Compound & System & Theory & Remark & Minimum bond distance r_min(Pt–Pt) [Å] & Longest Pt-Pt bond distance [Å] & Length of the Pt-O bond to the adsorbed species [Å] \\
\hline
Pt(111) (clean surface) & surface Pt atom (bonded to 9 Pt, and to O of the adsorbate; 0.1 Å above the adsorbate-free surface's top heavy atom; one of 5 alike) beside the adsorbed product of the step RuO4 → RuO3* + O*, adsorbed at an areal density of 0.94/nm² & r²SCAN+rVV10 & the program warned about the relaxation's electronic state; the product may have lower forms & 2.69 & 2.96 & 2.02 \\